Computed values

Q: What does SevenNet-l3i5 (machine-learned potential) give for Mg2Si2Bi3Sb (No. 5)?
A: The mean atomic volume is 33.8 A^3/atom.